Computed values

At the HSE06 on r2SCAN geometries level, a Ga atom (bonded to 4 O at 1.81 to 1.85 Å) in amorphous-phase InGaZnO₄ (quenched structure 7, no defects) (remark: such values missed their lab check; a learned potential made the glass) shows a ⁷¹Ga quadrupolar coupling constant C_Q of -16.4 MHz.
At the DD-RSH-CAM level, the Cᵢ defect in β-moly disilicide (remark: this charge state isn't settled) shows a distance between C and its nearest neighbor Si in the +2 charge state of 1.75 Å and a distance between C and its nearest neighbor Si in the -2 charge state of 1.79 Å.
According to r2SCAN, wurtzite Al0.67Sc0.33N with Ge on 18.8% of the cation sites and compensating vacancies on 6.25% of the cation sites (stress-free, one quasi-random Al20Sc16Ge9N48 cell) (remark: not checked against measurements) has an a-axis length of 3.300 Å and a c-axis lattice constant of 4.953 Å.
According to rev-vdW-DF2, isolated Al adatom on an unsupported 1T-PtSe₂ monolayer (remark: depends on the cell's size; the same atoms are lower as another defect; such values missed their lab check) has a (+/0) level relative to the valence band maximum of 0.51 eV, a (+/0) level's depth below the conduction band minimum of 0.80 eV, a (+1/0) charge transition level relative to the vacuum level of -5.35 eV, a (0/-) level relative to the valence band maximum of 1.49 eV, a (0/-) level's depth below the conduction band minimum of -0.19 eV and a (0/-1) charge transition level relative to the vacuum level of -4.37 eV.
At the scalar-relativistic LDA level, an isolated pair of neutral Ru and Sb atoms (lowest electronic state found, relative to the separate atoms) (remark: not checked against measurements) shows an interaction energy ΔE_int at 0.8 Å of 616.5 eV, an interaction energy ΔE_int at 0.9 Å of 385.5 eV, an interaction energy ΔE_int at 1 Å of 248.0 eV, an interaction energy ΔE_int at 1.1 Å of 161.0 eV, an interaction energy ΔE_int at 1.2 Å of 104.3 eV and an interaction energy ΔE_int at 1.3 Å of 66.68 eV.
At the CCSD(T)//ωB97X-D3(BJ) level, the gas-phase dissociation Pd(allyl)H → PdH + allyl (remark: not checked against measurements) shows a bond dissociation energy D_0 of 2.31 eV.
At the HSE06 on r2SCAN geometries level, an O atom (bonded to 2 In and 2 Zn; 3.76 Å from the defect) at interstitial H (charge -1; as a hydroxyl; nearest metals Zn at 2.3 Å, Ga at 2.3 Å, Zn at 2.6 Å, Zn at 2.7 Å and In at 2.7 Å) in amorphous mixed oxide of indium, gallium and zinc in the atomic proportions 4:2:3 (remark: such values missed their lab check; a learned potential made the glass; metals trap two of the electrons, and in HSE06 such forms are almost never as stable as charge +1) shows a ¹⁷O quadrupole coupling constant (C_Q) of 2.78 MHz.
At the rev-vdW-DF2 level, SiH₄ on Cl/Rh(111) at an Cl precoverage of 7.0 atoms/nm² (periodic surface cell of 1.01 square nanometres) (remark: an adsorbed state may be short-lived; it may split as it lands) shows a d(Si_ads–Rh_surf), shortest of 2.33 Å, a d(H_ads–Rh_surf), shortest of 1.62 Å and a max. Si-H bond length (adsorbate) of 1.85 Å.
At the LDA level, antipolar orthorhombic (Pbca) Hf0.5Zr0.5O2 with In on 12.5% of the cation sites and compensating vacancies on 3.12% of the O sites (stress-free, one quasi-random Hf14Zr14In4O62 cell) (remark: not checked against measurements) shows a relative energy (polar Pca2_1 phase = 0) of -8.2 meV per formula unit.
According to r2SCAN+rVV10, single Ni atom on unsupported 1H-phase MoSe₂ monolayer with one Mo atom removed (where the adatom comes to rest) (remark: this method missed its lab check) has an out-of-plane distance from the centre plane of the sheet of 0.24 Å.
According to r2SCAN-D4//PBE0-D3(BJ), the gas-phase reaction AlF2Cl → AlF2 + Cl (remark: not checked against measurements) has a DH_298 (bond dissociation enthalpy) of 477.6 kJ/mol.
At the r2SCAN + T-matrix and Boltzmann transport level, the Al_B defect in cubic boron nitride (F4̄3m) (with 1 × 10²⁰ cm⁻³ of charge-neutral defects) (remark: this method missed its lab check) shows a lattice thermal conductivity κL at 200 K of 863 W/m·K, a lattice thermal conductivity κL at 400 K of 349 W/m·K and a lattice thermal conductivity κL at 600 K of 276 W/m·K.
According to r2SCAN+rVV10, a loss peak (mostly the scissor of NH2 bonded to Si) in the infrared difference spectrum (after less before, reacting groups only, field normal to the surface, 20 cm-1 line width) of the step N-MoF5* + N2H4 → N-MoF4(NHNH2)* + HF (earlier: MoF6 binds at N-H and loses F as HF; one surface proton had also moved) on β-Si₃N₄(0001) with 6.0 NH₂/nm² and 6.0 NH/nm² (slab model with a cell area of 1.5 nm²) (remark: such values missed their lab check in r2SCAN+rVV10; the product may have lower forms) has a harmonic frequency of 1554 cm-1.
According to HSE06 on r2SCAN geometries, Hf_Si at a single Shockley stacking fault (1SSF) of type (4,2) on (0001) in hexagonal carborundum (P6₃mc) (6H polytype, Zhdanov symbol read towards the Si-terminated face, charge state q = 0) (remark: not checked against measurements) has a segregation energy at the site closest to the fault plane (negative = bound) of 0.190 eV and a segregation energy at the lowest-energy site near the fault (negative = bound) of -0.011 eV.
At the LAK level, Al_Si in an amorphous-SiO₂ stack between TaN(001) electrodes carrying 4.0×10¹⁴ additional O per cm² (2.4 Å from the electrode surface plane at interface 1, coordinated by 4 O, 8.0×10¹³ cm⁻²) (remark: one site in one model; the defect moves or rebonds away from this site; includes another atom's leaving its site) shows an electrons donated by the defect to the electrode (Bader) of -0.27 and a Bader charge of the Al atom of 2.62 e.
According to r2SCAN, an isolated 3.06 nm thick (111) slab of cubic titanium(III) nitride (Fm3̄m) (25-layer slab, Ti-terminated on both sides) (remark: not checked against measurements; magnetic here, unlike the bulk, perhaps spuriously) has an energy per atom relative to the bulk crystal at 0 K (excess atoms referenced to Ti metal) of 0.071 eV atom⁻¹ and a nominal-area surface energy γ (0 K, excess atoms at the chemical potential of bulk Ti metal) of 1.84 J/m².
At the r2SCAN+rVV10 level, the ligand transfer F* + BBr3 → Br* + BFBr2, which hands Br to a top Hf atom (originally bonded to 6 F) on (100)-oriented HfF₄ surface (in-plane supercell area: 1.52 nm2) shows a zero-point energy contribution to the activation energy from the adsorbed state of -0.04 eV, a ZPE correction to the transition-state energy (vs. separated reactants) of 0.00 eV, a ZPVE correction to the adsorption energy before reaction of 0.04 eV and a ZPVE correction to ΔE_rxn (separated products relative to separated reactants) of 0.02 eV.
According to PBEsol on HSE06 geometries, the Ga_N defect in wurtzite gallium mononitride (charge +2, spin 1, about C3v symmetry, nucleus: Ga with 4 Ga at 2.37 to 2.59 Å, part of the defect and with the most spin) (remark: the isotropic part lacks core polarization) has an isotropic hyperfine parameter a(⁶⁹Ga) of -65.2 MHz and an axial hyperfine coupling constant b of ⁶⁹Ga (with A∥ = a + 2b) of -70.2 MHz.
According to optB88-vdW//rev-vdW-DF2, the decomposition of surface-bound CH₃NHCHCH₂ to surface-bound CH₃NHCCH₂ and hydrogen adatom on Ru(0001) (remark: not checked against measurements) has a reaction energy at infinite separation of the adsorbed species of -0.28 eV.
According to r2SCAN, an In atom (bonded to 6 O; 2.07 Å from the defect) at an O vacancy (charge +2; the missing O was bonded to 4 In; nearest metals In at 2.1 Å, In at 2.2 Å, In at 2.5 Å, In at 2.7 Å and Ga at 3.7 Å) in indium gallium oxide (amorphous, 1 In per 1 Ga) (remark: not checked against measurements; a learned potential made the glass; without the cell's charged background, about 0.2 eV higher per unit of positive charge; with the core hole its sign may differ) has an initial-state ΔBE(In 1s) vs. the In mean in the defect-free film of -0.32 eV and a change in the atom's initial-state In 1s binding energy on introducing the defect of -0.18 eV.
At the binary-encounter-Bethe (BEB) theory on Hartree-Fock orbitals with an ωB97M-V threshold level, gaseous Mo(O)Me (name: methyloxomolybdenum) (remark: not checked against measurements; Hartree-Fock's electronic state may differ from DFT's) shows a total electron-impact ionization cross section at the peak of 9.12 Å² and a peak position of the electron-impact ionization cross section of 77 eV.
At the r2SCAN+rVV10 level, Co₂(CO)₈ adsorbed on the clean Cu(111) surface (intact molecule, surface coverage 1.14 nm^-2) (remark: this method missed its lab check; at best metastable, as a reacted form is lower in r2SCAN+rVV10) shows an energy of adsorption, negative when adsorption is favorable of -1.67 eV.
According to harmonic transition-state theory on r2SCAN+rVV10//rev-vdW-DF2, the reaction Ta(Cp)* → Ta(cyclo[CCHCHCHCH])* + H* on Si-terminated TaSi2(10-12) (remark: the same calculation in rev-vdW-DF2 missed its lab check on barriers) has a log10 k_fwd (s⁻¹) at 200 °C of -5.5, a log10 k_fwd (s⁻¹) at 300 °C of -2.3, a log10 k_fwd (s⁻¹) at 400 °C of -0.1 and a lg(k_rev/s⁻¹) at 300 °C, site-normalised, unit coverages of -0.7.
According to r2SCAN, an O atom (bonded to 2 In and 1 Ga; 2.39 Å from the defect) at an O vacancy holding two H (charge 0; as two H on metals; the missing O was bonded to 3 In and 1 Ga; nearest metals In at 2.2 Å, In at 2.2 Å, In at 2.2 Å, Ga at 2.3 Å and In at 3.1 Å) in amorphous In-Ga-Zn oxide (In:Ga:Zn = 4:1:1) (remark: not checked against measurements; a learned potential made the glass; with the core hole its sign may differ) has an initial-state ΔBE(O 1s) vs. the O mean in the defect-free film of 0.06 eV and a change in the atom's initial-state O 1s binding energy on introducing the defect of 0.30 eV.
At the harmonic transition-state theory on optB88-vdW//rev-vdW-DF2 level, the dissociation of IrO(hfac)* into IrO* and hfac* on Ir(111) (hfac: hexafluoroacetylacetonate) (remark: the same calculation in rev-vdW-DF2 missed its lab check on barriers) shows a log10 k_fwd (s⁻¹) at 200 °C of 9.4, a log10 k_fwd (s⁻¹) at 300 °C of 10.3, a log10 k_fwd (s⁻¹) at 400 °C of 10.9 and a lg(k_rev/s⁻¹) at 300 °C, site-normalised, unit coverages of 4.9.
At the harmonic transition-state theory on optB88-vdW//rev-vdW-DF2 level, the reaction Mo(N(CH3)2)3(NH2)* → Mo(HN(CH3)2)(N(CH3)2)2(NH)* on Mo/N-terminated β-Mo2N(001) (remark: the same calculation in rev-vdW-DF2 missed its lab check on barriers) shows a log10 k_fwd (s⁻¹) at 200 °C of -1.6, a log10 k_fwd (s⁻¹) at 300 °C of 0.9, a log10 k_fwd (s⁻¹) at 400 °C of 2.7 and a log10 kb(300 °C) in s⁻¹, backward reaction of 2.1.
According to r2SCAN+rVV10, free-standing monolayer 1H-MoS₂ with one Re_Mo substitutional defect and one adsorbed Ni atom (remark: this method missed its lab check) has a binding energy at the global-minimum site with respect to the free atom, positive if bound of 3.28 eV, an ETS − E_free atom for penetration through the sheet of -0.33 eV, an E_f at the lowest-energy site (μ_Ni = bulk Ni) of 1.57 eV, a transition-state energy for passing through the sheet, relative to bulk Ni of 4.52 eV, an energy relative to an adatom on the pristine sheet at its deepest site of 0.00 eV and a relative energy of the pass-through transition state (zero: adatom on pristine sheet) of 2.95 eV.
According to B2GP-PLYP-D3(BJ)//ωB97X-D3(BJ), gaseous Hf(NEtMe)⁺ (singlet, cation of: (ethylmethylamido)hafnium) has a ΔE(singlet → triplet) excluding zero-point energy of 0.50 eV.
According to PBEsol, polar orthorhombic (Pca21) Hf0.5Zr0.5O2 with Al on 6.25% of the cation sites, Ga on 6.25% of the cation sites and compensating vacancies on 3.12% of the O sites (stress-free, one quasi-random Hf14Zr14Al2Ga2O62 cell, single domain, axis 1 the long one and 3 along the polarization as counted from fluorite) (remark: not checked against measurements; the polar phase is strongly distorted) has a stiffness matrix element C44 of 62 GPa, a stiffness matrix element C55 of 50 GPa and a stiffness matrix element C66 of 75 GPa.
At the RPBE//r2SCAN+rVV10 level, the reaction La* + Cl* + CH3COOH(g) → La(CH3COO)* + HCl(g) at a top La atom (originally bonded to 8 Cl) on LaCl3(10-10) (1.96 nm² cell) (remark: not checked against measurements) shows a reaction energy ΔE for taking up the ligand of -0.19 eV.
At the r2SCAN level, wz-AlN with a cation-site Gd concentration of 33.3% ((0001)-oriented film at -3% biaxial strain, single Al₃₂Gd₁₆N₄₈ special quasirandom structure, lowest unconstrained polarization-switching path found for 48 formula units) (remark: not checked against measurements; the path passes a structure below both polar states) shows a polarization switching barrier of 12.6 meV per formula unit.
According to PBE0-D3(BJ), gaseous WOCl4(CO) has an electric dipole moment of 2.03 D, a HOMO eigenvalue of -8.88 eV, a calculated ΔE_HOMO-LUMO of 4.10 eV, an E_ZPE of 41.8 kJ/mol, a standard entropy S° at 298 K of 441 J/(mol K) and a harmonic wavenumber of the most intense infrared absorption of 376 cm-1.